Computed values

## Pd₁₂AgBi₃(114) surface (P4/mmm, no. 123)
r2SCAN results
WF: 4.64 eV

## Ba3Ti3O8 (Cmcm)
HSE06 results
largest atom-resolved magnetic moment: 0.66 μ_B
volume magnetization μ_0M: 0.00 T
energy advantage of parallel spin alignment over the best alternative arrangement: -46 meV per magnetic atom

## Y₃Ni₁₉B₁₀ (C2/m, no. 12)
r2SCAN results
ΔH_f: -0.43 eV/atom

## Ti₂GeC MAX phase(101̄0) surface
r2SCAN results
surface energy per unit area: 1.83 J/m^2

## MnCoGe (P6₃mc, no. 186)
r2SCAN results
crystallographic density D_x: 8.03 g cm⁻³
decomposition energy ΔE_d (compound minus competing phases): 67 meV per atom
cohesive energy (E_coh): 4.11 eV/atom
electronic DOS g(E_F): 0.34 per eV per atom

## ZrPtGe₂ (P4/nmm, no. 129)
r2SCAN results
volume per atom: 17.4 Å3/atom

## LuPtIn (P6̄2m, no. 189), H interstitial defect (Hᵢ)
r2SCAN results
E_bind (single H interstitial): 0.36 eV
V(host + one H atom) − V(host): 2.9 Å^3
Δμ_tot of the cell upon incorporation of a single H atom: 0.00 μ_B

## NaLiW4O12 (Amm2), (211) surface
r2SCAN results
surface energy per unit area: 0.92 J/m^2

## Sm₃RuGa₃ (Cmcm, no. 63)
r2SCAN+rVV10 results
average surface energy of the equilibrium crystal shape: 1.31 J/m^2
percentage of total facet area from the dominant form in the equilibrium morphology: 22 %
flatness of the equilibrium crystal shape: 1.032
degree of elongation of the equilibrium particle shape: 1.03
sphericity of the equilibrium crystal shape: 0.96
5 nm particle formation energy: -0.376 eV/atom

## SrCu₂O₂ (I4₁/amd, no. 141)
r2SCAN results
ΔH_f: -1.53 eV/atom

## TiW8 (I4/mmm)
r2SCAN results
H₂O adsorption energy (r2SCAN): -0.70 eV
NH₃ adsorption energy (r2SCAN): -1.04 eV
ΔE_ad(H₂O) − ΔE_ad(NH₃) from DFT with r²SCAN: 0.34 eV

## Sr3SiO5 (I4/mcm)
r2SCAN+rVV10 results
shear modulus: 60 GPa
modulus of elasticity: 150 GPa

## ZrMnPt₆ (P4/mmm, no. 123)
r2SCAN results
crystallographic density D_x: 17.48 g cm⁻³
decomposition energy ΔE_d (compound minus competing phases): -5 meV per atom
cohesive energy (E_coh): 6.18 eV/atom
electronic DOS g(E_F): 0.68 per eV per atom

## La3PdCu3 (Cmcm), (011) surface
r2SCAN results
WF: 2.62 eV

## BaZnAsF (P4/nmm, no. 129)
HSE06 results
calculated bandgap: 1.01 eV

## Sc3CuGe3 (C2/m), (001) surface
r2SCAN+rVV10 results
surface energy per unit area: 1.44 J/m^2

## Gd7InV8F48 (Fm-3m)
r2SCAN+U results
crystallographic density D_x: 3.71 g cm⁻³
decomposition energy ΔE_d (compound minus competing phases): 67 meV per atom

## Hf3NiC (Cmcm), (010) surface, no spin
r2SCAN results
surface energy per unit area: 2.25 J/m^2

## Sr₄TiN₄(101) surface (P1̄, no. 2)
r2SCAN results
surface energy per unit area: 0.88 J/m^2

## V₅W₅Si₆ (Cm, no. 8)
r2SCAN results
net magnetic moment μ: 0.00 μ_B/atom

## Pr₃ErO₆ (Ia3̄, no. 206), neutral O vacancy defect (Vac_O), O-rich
r2SCAN results
defect formation enthalpy ΔH_f: 6.52 eV

## CuSb₂As (P4mm, no. 99)
r2SCAN results
ΔH_f: 0.18 eV/atom

## Sm₈HfPd₇Sb₁₆ (I4̄m2, no. 119)
r2SCAN results
shear modulus: 32 GPa
modulus of elasticity: 83 GPa

## RbC₂O₂ (C2/m, no. 12)
r2SCAN results
net magnetic moment μ: 0.00 μ_B/atom

## Ba₅SnMo₄O₁₈ (C2, no. 5)
HSE06 results
calculated E_g (direct): 3.63 eV
calculated band gap with SOC: 3.62 eV
crystallographic density D_x: 5.69 g cm⁻³
decomposition energy ΔE_d (compound minus competing phases): 109 meV per atom

## Al2SbP (P-4m2)
r2SCAN+rVV10 results
volume per atom: 24.5 Å3/atom

## Cs₂In₇Sb (P4mm, no. 99)
r2SCAN+rVV10 results
average surface energy of the equilibrium crystal shape: 0.54 J/m^2
percentage of total facet area from the dominant form in the equilibrium morphology: 20 %
flatness of the equilibrium crystal shape: 1.12
degree of elongation of the equilibrium particle shape: 1
sphericity of the equilibrium crystal shape: 0.97
5 nm particle formation energy: -0.149 eV/atom

## Cs2Pd3S4 (Fmmm)
HSE06 results
calculated bandgap: 2.35 eV

## NaTbSi₂O₆(010) surface (P1̄, no. 2)
r2SCAN results
remark: 4f levels left out
IP: 6.38 eV

## KAgSn (I4/mmm)
r2SCAN+rVV10 results
crystallographic density D_x: 4.87 g cm⁻³
decomposition energy ΔE_d (compound minus competing phases): 57 meV per atom
cohesive energy (E_coh): 2.72 eV/atom
electronic DOS g(E_F): 0.18 per eV per atom

## OsAl(221) surface (Pm3̄m, no. 221)
r2SCAN results
WF: 4.94 eV

## Cd2Ge2AsP3 (C2), Ti on Ge's site
the study of a defect (r2SCAN, against HSE06's band edges) results
ΔE_f of the defect at midgap under optimal growth conditions for its formation: 1.38 eV
formation energy of the defect on its preferred site (Fermi level at midgap, most favourable chemical potentials): 1.38 eV